Within rev-vdW-DF2, the fluorine atom adsorbed on the Si termination of ZrSi₂(021) (c shortest, b longest, 1.6 F atoms per nm², ground-state site) is found to have a height of the fluorine atom over the uppermost atoms of the pristine surface of 0.66 Å, a distance between F and the closest Si atom of 1.74 Å and a Bader effective charge of F of -0.86 e.